First-principles data

We ran PET-OMat-S (machine-learned potential) on Al substituting for Sc in ScBiRu2O6 [R3, rhombohedral] (1 out of 4) and found that its substitutional energy is 1.92 eV.

We ran PET-OMAD-S (machine-learned potential) on the (1 0 0) surface of Hf2Ga2Al [Fdd2, orthorhombic] (7.0 Å slab) and found that its surface energy per unit area is 1.72 J/m2.

When neutral interstitial Zr in Zr2Mo2C3 [R3m, rhombohedral] (supercell of 28 atoms) is calculated with r2SCAN, the DOS near EF (about ±0.4 eV) is 0.389 states/eV per atom.

We ran HSE06 on the (110) surface of NaCdAs [F-43m] (9.2 Å film) (remark: doubtful: it includes the strain energy of another functional's geometry) and found that its surface energy per unit area is 0.35 J/m2.

We ran r2SCAN+rVV10 on the (11-20) surface of LiMnIrO6 [P312] (7.5 Å film) (remark: doubtful) and found that its IP is 6.81 eV.

When a neutral K vacancy in CsKNa2Te2 [P4mm, tetragonal] (supercell size: 24 atoms, reference: pure elements) is calculated with MACE-MPA-0 (machine-learned potential), the energy of formation is 1.66 eV.

When a neutral Sn-on-Pd antisite in Sc3Pd2NiSn3 [P-62m] (27-atom cell, from the pure elements) is calculated with BEEF-vdW (remark: doubtful: it includes the strain energy of another functional's geometry), the energy of formation is 2.38 eV.

When spinel CdAl2O4 [Fd-3m] is calculated with PBEsol, the V/N is 10.5 Å^3/atom.

When the (0 1 0) surface of Sc2Se3 [P21/m, monoclinic] (5.7 Å slab) is calculated with PBEsol, the IP is 5.40 eV.

We ran vdW-DF3-opt1 on the (101) surface of Pd4Te [P-421c] (7.9 Å film) and found that its theoretical band gap Eg is 0.00 eV.

When the (100) surface of BaFeSi3 [I4mm] (8.5 Å film) is calculated with HSE06 (remark: doubtful: it includes the strain energy of another functional's geometry), the surface energy per unit area is -0.20 J/m2.

We ran WC on BaMgBi2O5 [Immm, orthorhombic] and found that its electron effective mass is 0.30 m₀.